As substituting for Si at the coincidence interface of Si-terminated NiSi2(111) with N-terminated TiN(111) (most stable site, one solute atom per 0.88 nm², matched at 7:12 surface cells, rotated by 10.9°, TiN strained by -2.8% and -2.8%) was studied in r2SCAN meta-GGA (remark: an idealized interface, with no sites tried inside the TiN), where its shortest As-Ni distance from the solute equals 2.29 Å, its shortest As-Si distance from the solute equals 2.68 Å, its Bader charge of the As solute equals -0.22 e and its Voronoi volume of the As solute equals 14.4 Å³.